Computed values

| compound | symmetry | method | remark | result | experiment |
|---|---|---|---|---|---|
| Y2Os2Al | No. 15 | DFT (r2SCAN) | the magnetic order is undecided | maximum magnetic moment on an individual atom 0.18 μB; μ_0M_s 0.07 T; magnitude of the spin polarization at the Fermi level 15 %; FM stabilisation energy against the most favourable competing order 4 meV per magnetic atom | - |
| Er2Co2Tl | No. 65 | DFT (r2SCAN) | 4f moments left out | maximum magnetic moment on an individual atom 1.51 μB; μ_0M_s 0.00 T; magnitude of the spin polarization at the Fermi level 0.0 %; FM stabilisation energy against the most favourable competing order -33 meV per magnetic atom | - |
| CaIrO3-type sodium nickel trifluoride | - | DFT (r2SCAN) | - | maximum magnetic moment on an individual atom 1.71 μB; μ_0M_s 0.00 T; FM stabilisation energy against the most favourable competing order -12 meV per magnetic atom | NaNiF3 (orthorhombic, Pnma): ordered moment = 2 μB (for Ni, 4.2 K); NaNiF3 (phase not stated): saturation moment per atom = 0.0118 μB (in a saturating field, 77 K, weak ferromagnetic moment of canted antiferromagnet) |
| LiCe2Os | No. 225 | r2SCAN+rVV10 | - | maximum magnetic moment on an individual atom 0.50 μB; μ_0M_s 0.15 T; magnitude of the spin polarization at the Fermi level 25 %; FM stabilisation energy against the most favourable competing order 1 meV per magnetic atom | - |
| Co2TaIn | Fm-3m | DFT (r2SCAN) | - | maximum magnetic moment on an individual atom 1.20 μB; μ_0M_s 0.41 T; magnitude of the spin polarization at the Fermi level 99 %; FM stabilisation energy against the most favourable competing order 105.9 meV per magnetic atom | - |
| GdCoGa5 | P4/mmm | DFT (r2SCAN) | - | maximum magnetic moment on an individual atom 7.08 μB; μ_0M_s 0.00 T; magnitude of the spin polarization at the Fermi level 0.0 %; FM stabilisation energy against the most favourable competing order -21 meV per magnetic atom | - |
| WS2Cl2 | No. 12 | r2SCAN+rVV10 | - | maximum magnetic moment on an individual atom 0.66 μB; μ_0M_s 0.00 T; FM stabilisation energy against the most favourable competing order -13 meV per magnetic atom | - |
| ReMnIr2 | No. 25 | DFT (r2SCAN) | - | maximum magnetic moment on an individual atom 3.26 μB; μ_0M_s 0.00 T; magnitude of the spin polarization at the Fermi level 0.0 %; FM stabilisation energy against the most favourable competing order -270 meV per magnetic atom | - |